DFT results

[RPBE] Ru (P63/mmc), ordered alloy with Mo on 1 of 16 Ru sites, neutral Ru15Mo cell of symmetry P-6m2, in tension along [0001], other stresses relaxed (remark: not checked against measurements; earlier instabilities weren't tested; the pure host has one before its peak; too small to tell from the k-mesh's error): solute-induced relative change in the host's ideal strength in tension = -1.6 %